| compound | symmetry | case | functional | result |
|---|---|---|---|---|
| ordered Sn$_{0.375}$Si$_{0.125}$Ge$_{0.5}$ | Amm2, No. 38 | +1% biaxial strain in the (100) plane | r2SCAN | cell length a 4.208 angstrom; b 8.549 angstrom; lattice parameter c 12.15 angstrom; mass per unit volume 5.127 g cm⁻³; mean nearest-neighbor separation 2.547 angstrom; minimum first-shell distance around Si 2.522 angstrom |
| N$_{3}$YZr$_{2}$ | I4/mmm, No. 139 | - | r2SCAN | cell length a 3.311 angstrom; lattice parameter c 14.01 angstrom; mass per unit volume 6.774 g cm⁻³; mean nearest-neighbor separation 2.284 angstrom |